Formula	Space group	System	Method	Remark	Substitution energy E_sub [eV]
infinite-layer CuCaO2	-	Hf replacing Ca, sublattice concentration 1/8	PET-OMAD-S (machine-learned potential)	-	-2.12
Sc2IrAg	P4/mmm	Pb substituting for Ag, 1 in 8	HSE	-	0.21
CoHf2Ge2	Cmmm	Ir replacing Co, sublattice concentration 1/6	HSE	doubtful: it includes the strain energy of another functional's geometry	-1.85
AgCoY2	P4/mmm	Al replacing Co, sublattice concentration 1/8	r²SCAN	doubtful: it includes the strain energy of another functional's geometry	-0.61
Ag2Mg13	P-1	Au replacing Ag, sublattice concentration 1/6	r²SCAN	-	-1.01
TaW3Mo3N7	Cm	Cr substituting for Mo (site 1 of 3), 1 in 9	HSE	-	-1.22
K2NiF4-type ZrBa2O4	-	Si replacing O (next to 1 Zr), sublattice concentration 1/20	HSE	doubtful: it includes the strain energy of another functional's geometry	8.77
Ag7Cu2In3	Pm	Cd substituting for In (12-fold site), 1 in 9	vdW-DF2	doubtful: it includes the strain energy of another functional's geometry	-0.10
Re2SSeTe2	-	Po replacing S in a sheet, sublattice concentration 1/6	HSE	doubtful: the cell isn't fully relaxed	1.28
Al3InP4	R3m	Tl replacing In, sublattice concentration 1/4	r²SCAN	-	1.17
orthorhombic Al6Mn	-	Mo replacing Mn, sublattice concentration 1/4	GGA-PBEsol	-	0.52
Ga2Zn3Se6	R3	B replacing Zn, sublattice concentration 1/9	HSE	doubtful: it includes the strain energy of another functional's geometry	3.66